Formula; Symmetry; System; Functional; Remark; Result
EuAgSn3; I4mm; -; HISS; without LO-TO splitting; top optical phonon 181 cm-1
Cs2MoOBr5; I4mm; +1.5% biaxial strain in the (001) plane; HSE06 hybrid DFT; -; strain normal to the (001) plane -1.487 %
CSi3Sn2; Imm2, no. 44; -1.5% (100) biaxial strain; DFT (PBEsol); -; "density of states within about 0.2 eV of the Fermi level 0.155 states/eV per atom; energy relative to the unstrained cell 3.722 meV/atom; mean in-plane stress, positive in tension -2.132 GPa"
B3N2P; C222, no. 21; -; DFT-LDA; -; volume 7.6 Å³/atom